{"formula": "ZrTi2Ru3(110) surface", "sg": "P4/mmm", "case": "6.6 Å film", "xc": "DFT-r2SCAN", "average distance from each atom to its closest neighbor [Å]": 2.622, "slab thickness d between the centres of the outermost atoms [Å]": 4.794, "minimum distance between any two atoms [Å]": 2.560}
{"formula": "HfTiSi2O8(010) surface", "sg": "Immm", "case": "9.4 Å film", "xc": "DFT-HSE06", "theoretical lowest direct band-gap energy E_dir [eV]": 2.523}
{"formula": "Sn4S4Se3Te", "sg": "Pm", "case": "neutral S vacancy (site 3 of 4), 24-atom cell", "xc": "rev-vdW-DF2", "electronic density of states near the Fermi level (within about 0.4 eV) [states/eV per atom]": 0.156}
{"formula": "InRhBr6", "sg": "C2", "case": "isolated sheet, 1 layer", "xc": "r2SCAN+D3(BJ)", "theoretical lowest direct band-gap energy E_dir [eV]": 2.200}
{"formula": "Pd3Ni(100) surface", "sg": "I4/mmm", "case": "7.6 Å film", "xc": "DFT-r2SCAN", "electronic density of states near the Fermi level (within about 0.2 eV) [states/eV per atom]": 1.029, "electron spin polarization in an energy window around E_F [%]": -63.07, "highest spin magnetic moment among all atomic sites [Bohr magnetons]": 1.262}
{"formula": "Co3CuAl2", "sg": "P4mm", "case": "neutral vacancy on the Al sublattice (next to 4 Al, 9 Co and 1 Cu), 24-atom cell", "xc": "MS0", "electronic density of states near the Fermi level (within about 0.4 eV) [states/eV per atom]": 0.468, "electron spin polarization in an energy window around E_F [%]": -27.51, "total spin moment m_s of the cell [Bohr magnetons]": 18.26, "highest spin magnetic moment among all atomic sites [Bohr magnetons]": 1.640}
{"formula": "Hf2MoPd", "sg": "P4/mmm", "xc": "DFT-PBEsol", "bulk modulus [GPa]": 169}
{"formula": "PdGeS3", "case": "In at the Pd position in a sheet, 1 in 4", "xc": "DFT-HSE06", "remark": "doubtful", "theoretical largest E_g near the Fermi energy [eV]": 1.207}
{"formula": "LiIn5S4Se4", "sg": "P-42m", "xc": "DFT-PBEsol", "remark": "doubtful", "m_h* (harmonic average over directions) [m_e]": 0.381}
{"formula": "Cs2CaClI3(100) surface", "sg": "Immm", "case": "10.7 Å film", "xc": "PET-OMAD-S (machine-learned potential)", "γ_surf [J/m²]": 0.15}
{"formula": "Sc3NiZn2", "sg": "C2/m", "xc": "r2SCAN+rVV10", "electronic density of states near the Fermi level (within about 0.4 eV) [states/eV per atom]": 0.659}
{"formula": "Sc2GeS", "sg": "R-3m", "xc": "HISS+SOC", "theoretical electronic band gap [eV]": 0.00}
{"formula": "In2Ga2STe5", "sg": "Cm", "xc": "DFT-PBEsol", "cell volume per atom [A^3/atom]": 31.2}
{"formula": "Ba2Pd6CuP", "sg": "R-3m", "case": "Ag at the Cu position, 1 in 4", "xc": "DFT-r2SCAN", "a [Å]": 6.888, "cell length c [Å]": 15.27, "average bond length at the dopant site (6 nearest neighbors) [Å]": 2.587, "per-atom volume change ΔV/V_0 [%]": 1.582}
{"formula": "TaW3Se6Te2", "sg": "P-6m2", "case": "neutral vacancy on the W sublattice (next to 6 Se), 36-atom cell", "xc": "DFT-HSE06", "electronic density of states near the Fermi level (within about 0.4 eV) [states/eV per atom]": 0.418}
{"formula": "Nb12MoAl3", "sg": "Pmmm", "case": "Ga at the Al position (site 1 of 2), 1 in 6", "xc": "DFT-HSE06", "electronic density of states near the Fermi level (within about 0.4 eV) [states/eV per atom]": 0.754}